First-principles data

According to PET-OMAD-S (machine-learned potential), TiSi₄C₅ (space group Imm2, no. 44) has a K0 of 199 GPa.

At the LDA level, ordered InAs₀.₇₅P₀.₂₅ (space group Cm, no. 8) shows a formation energy per atom of -0.20 eV per atom.

At the LDA level, Rh₂In₃ (space group P3̄m1, no. 164) shows a DOS within ~0.2 eV of EF of 0.627 states/eV per atom.

According to rev-vdW-DF2, La2Cr4Si3GeC2 (space group I4mm) (remark: doubtful: it includes the strain energy of another functional's geometry) has a formation energy referenced to the P4/mmm phases of LaCr₂Si₂C and LaCr₂Ge₂C of 15.47 meV atom⁻¹.

At the MACE-MPA-0 (machine-learned potential) level, InGaS2Se (space group Cm) (+0.75% biaxial strain in the (001) plane) shows an energy relative to the unstrained structure of 0.489 meV atom⁻¹ and a half-trace of the in-plane stress tensor (compression negative) of 0.395 GPa.

According to HSE06, NiGe₂ (space group Fm3̄m, no. 225) has a DOS within ~0.2 eV of EF of 0.286 states/eV per atom and an average Fermi velocity of 9.902 10⁵ m/s.

According to Stillinger-Weber (force field), HgZn₃S₃Te (space group P3m1, no. 156) has a lowest zone-centre optic mode frequency (negative when imaginary) of 49.36 cm-1.

According to r2SCAN, NiGe (space group Pmmn, no. 59) has a lowest zone-centre optic mode frequency (negative when imaginary) of 95.67 cm-1, an electron-phonon coupling parameter of 0.233 and a mean free path of electrons at 300 K of 11.61 nm.